{"formula": "MnSiTe4Tl2", "sg": "I-42m, no. 121", "xc": "PBEsol", "electron effective mass [m_e]": 0.38}